{"compound": "SiO2", "space_group": "P3121", "system": "mode I cleavage on (11-20), α-quartz structure, a corrugated cut whose sides interlock by 1.05 Å, with O outermost on both sides", "method": "r2SCAN+rVV10 on r2SCAN geometries", "remark": "not checked against measurements", "ideal cleavage strength (rigid separation, estimated at the opening where the r2SCAN stress peaks) [GPa]": 55.6}
{"compound": "TiO2", "space_group": "P42/mnm", "system": "mode I cleavage on (111), rutile-type structure, a corrugated cut whose sides interlock by 0.24 Å, with O outermost on both sides", "method": "PBEsol on rescaled r2SCAN geometries", "remark": "not checked against measurements; this cut was chosen for its relaxed work, and a flat one may break fewer bonds", "ideal cleavage strength (rigid separation, estimated at the opening where the r2SCAN stress peaks) [GPa]": 38.4}